First-principles data

| Compound | Symmetry | System | Theory | Remark | Result | observed |
|---|---|---|---|---|---|---|
| SnGeO4 | Pmn2_1 | Bi_Sn, site fraction 1/4 | mBJ | doubtful: the moment doesn't fit the electron count, so bands are partly filled on this k-mesh | theoretical widest gap in the density of states around EF 0.570 eV; theoretical E_gap (HOMO-LUMO) 0.000 eV | - |
| Pb4S3Se | R-3m | - | r2SCAN meta-GGA | - | theoretical widest gap in the density of states around EF 0.544 eV; theoretical E_gap (HOMO-LUMO) 0.544 eV | - |
| HfZr3O8 | Amm2 | neutral V_O (site 4 of 6), simulation box of 24 atoms | HSE06@PBE | - | theoretical widest gap in the density of states around EF 3.741 eV; theoretical E_gap (HOMO-LUMO) 2.021 eV | - |
| SnPS3 | Pc | Al substituting for Sn (9-fold site), 25% Al | HSE06 hybrid DFT | doubtful | theoretical widest gap in the density of states around EF 1.320 eV | - |
| Ge5S2Te3 | Cm | - | HSE06@PBE | - | theoretical widest gap in the density of states around EF 0.735 eV; theoretical E_gap (HOMO-LUMO) 0.735 eV | - |
| MgCd2ZnS2O2 | Amm2 | neutral V_Cd, simulation box of 32 atoms | PW91 | - | theoretical widest gap in the density of states around EF 1.417 eV; theoretical E_gap (HOMO-LUMO) 0.000 eV | - |
| beta-GaN | - | P_N, site fraction 1/16 | HSE06@PBE | - | theoretical widest gap in the density of states around EF 2.251 eV; theoretical E_gap (HOMO-LUMO) 2.251 eV | undoped GaN (zincblende, F-43m): band gap 3.3 eV (0 K, direct) |
| CdZnS2 | R3m | - | DFT-LDA | - | theoretical widest gap in the density of states around EF 1.018 eV; theoretical E_gap (HOMO-LUMO) 1.018 eV | - |
| zinc-blende SiC | - | neutral Si_C, simulation box of 54 atoms | vdW-DF-C09 | - | theoretical widest gap in the density of states around EF 0.601 eV; theoretical E_gap (HOMO-LUMO) 0.601 eV | undoped SiC (3C, F-43m): band gap 2.36 eV (approximate) |
| BaTiO3 | Cmm2 | neutral V_Ti, +2.4% biaxial strain in the (110) plane, 30-atom supercell | HSE06 hybrid DFT | - | theoretical widest gap in the density of states around EF 2.174 eV; theoretical E_gap (HOMO-LUMO) 0.795 eV; total spin magnetic moment of the cell 4 μB; maximum local spin moment 0.586 μB | BaTiO3 (P4mm): band gap 3.1 eV (undoped, approximate) |
| Hf2PtNiGe2 | R3m | - | WC | - | theoretical widest gap in the density of states around EF 0.750 eV; theoretical E_gap (HOMO-LUMO) 0.750 eV | - |
| MgCoO2 | Pmn2_1 | neutral Co_Mg, simulation box of 32 atoms | B3LYP | not the ground state | theoretical widest gap in the density of states around EF 3.070 eV; theoretical E_gap (HOMO-LUMO) 3.070 eV; total spin magnetic moment of the cell 27 μB; maximum local spin moment 2.489 μB | - |
| GeSi11 | P1 | As_Si (site 4 of 6), site fraction 1/33 | DFT (PBE) | doubtful: the k-points may have missed a band edge, or a crossing of bands | theoretical widest gap in the density of states around EF 0.612 eV; theoretical E_gap (HOMO-LUMO) 0.000 eV | - |
| WMoTe4 | Pmma | - | HSE06 hybrid DFT | - | theoretical widest gap in the density of states around EF 1.210 eV; theoretical E_gap (HOMO-LUMO) 1.210 eV | - |
| chalcopyrite AgAlS2 | - | - | DFT (PBEsol) | - | theoretical widest gap in the density of states around EF 1.832 eV; theoretical E_gap (HOMO-LUMO) 1.832 eV | band gap 3.13 eV (chalcopyrite) |
| MgZnO2 | R-3m | - | WC | - | theoretical widest gap in the density of states around EF 2.650 eV; theoretical E_gap (HOMO-LUMO) 2.650 eV | Mg0.5Zn0.5O (alloy): band gap 4.5 eV (film) |
| Sn3GeSi2N8 | Pm | - | DFT-LDA | - | theoretical widest gap in the density of states around EF 1.397 eV; theoretical E_gap (HOMO-LUMO) 1.397 eV | - |
| Hf12As2S19Se3 | P1 | far pair | PBE+D3(BJ) | - | theoretical widest gap in the density of states around EF 0.346 eV; theoretical E_gap (HOMO-LUMO) 0.000 eV | - |
| GaAl5As6 | Cm | Ge_As (site 1 of 6), site fraction 1/18 | DFT (PBE) | - | theoretical widest gap in the density of states around EF 1.049 eV; theoretical E_gap (HOMO-LUMO) 0.000 eV | - |
| Y2ScInN4 | I-4m2 | - | DFT-LDA | - | theoretical widest gap in the density of states around EF 0.711 eV; theoretical E_gap (HOMO-LUMO) 0.711 eV | - |
| InGa3Te2Se2 | P3m1 | - | PBEsol+D3 | - | theoretical widest gap in the density of states around EF 0.281 eV; theoretical E_gap (HOMO-LUMO) 0.281 eV | - |
| SnGe7Si4 | P3m1 | - | HSE06 hybrid DFT | - | theoretical widest gap in the density of states around EF 0.396 eV; theoretical E_gap (HOMO-LUMO) 0.396 eV | - |
| beta-CaB<sub>2</sub>H<sub>8</sub> | P4<sub>2</sub>/m | Zn substituting for B, 12.5% Zn | HSE06@PBE | - | theoretical widest gap in the density of states around EF 2.559 eV; theoretical E_gap (HOMO-LUMO) 1.070 eV; total spin magnetic moment of the cell 0.997 μB; maximum local spin moment 0.106 μB | - |
| SnSi4C5 | P3m1 | Ge_Si (site 4 of 4), site fraction 1/16 | HSE06@PBE | - | theoretical widest gap in the density of states around EF 1.885 eV; theoretical E_gap (HOMO-LUMO) 1.885 eV | - |
| CdGeNAs | P3m1 | - | HSE06 hybrid DFT | - | theoretical widest gap in the density of states around EF 0.841 eV; theoretical E_gap (HOMO-LUMO) 0.841 eV | - |
| WMo3S6Se2 | P3m1 | neutral W-on-Mo antisite (site 2 of 3), 36-atom cell | PBE0@PBE | - | theoretical widest gap in the density of states around EF 1.463 eV; theoretical E_gap (HOMO-LUMO) 1.463 eV | - |
| WMoSSe3 | Pmn2_1 | - | HSE06@PBE | - | theoretical widest gap in the density of states around EF 1.293 eV; theoretical E_gap (HOMO-LUMO) 1.293 eV | - |
| Mg4ZnO5 | R-3m | - | optB88-vdW | - | theoretical widest gap in the density of states around EF 3.619 eV; theoretical E_gap (HOMO-LUMO) 3.619 eV | - |
| WMoSe2Te2 | P3m1 | at a (0001) biaxial strain of +2.25% | HSE06@PBE | - | theoretical widest gap in the density of states around EF 1.094 eV; theoretical E_gap (HOMO-LUMO) 1.094 eV | - |
| ZnTe | P63mc | - | PBE0 | - | theoretical widest gap in the density of states around EF 2.994 eV; theoretical E_gap (HOMO-LUMO) 2.994 eV | ZnTe (cubic, F-43m): band gap 2.28 eV (300 K, direct) |
| Ge2CO2 | I-4m2 | neutral Ge_C, -0.5% biaxial strain in the (001) plane of the ordered structure, 25-atom supercell | DFT-LDA | - | theoretical widest gap in the density of states around EF 0.315 eV; theoretical E_gap (HOMO-LUMO) 0.218 eV | - |
| perovskite LaRhO3 | - | Sr_La, 25% Sr substitution | PW91 | - | theoretical widest gap in the density of states around EF 0.503 eV; theoretical E_gap (HOMO-LUMO) 0.000 eV | undoped LaRhO3 (Pnma): band gap 1.35 eV |